Simulation summary

Crystal, Space group, Case, Functional, Remark, Result
Ga3PdSr, Cmcm, +1% uniaxial strain along [100], DFT-LDA, -, average DOS within approximately ±0.2 eV of the Fermi level 0.314 states/eV per atom
tantalum disulphide, -, "2D slab, +3.2% biaxial strain in its plane", PET-MAD-S 1.6 (machine-learned potential), without LO-TO splitting, highest Γ-point phonon frequency 347 cm⁻¹
Al2InAs3, C222, "+1.6% uniaxial strain along [010], other dimensions held", HSE06@PBE, -, calculated direct band gap 1.674 eV
ScTeCl, -, sheet, GGA-PBEsol, -, conduction band minimum below the vacuum level 4.98 eV
NbFeAs2Cl2, P-6m2, "+2% biaxial strain in the (0001) plane, other dimensions held", vdW-DF-cx, -, average DOS within approximately ±0.2 eV of the Fermi level 0.600 states/eV per atom; spin polarization near the Fermi level 24.05 %; maximum local spin moment 0.435 μ_B; average in-plane stress (tensile positive) 3.032 GPa
SnVS4, Cmmm, at 2 GPa, SevenNet-0 (machine-learned potential), -, mean atomic volume 20.5 A^3/atom
PVO4, Cmmm, -2.4% biaxial strain in the (001) plane, r2SCAN meta-GGA, -, net magnetization 0.00 μB/atom
Ti2GeO6, C2, -, GGA-PBEsol, -, softest optical mode frequency at q = 0 (negative if unstable) 80.63 cm⁻¹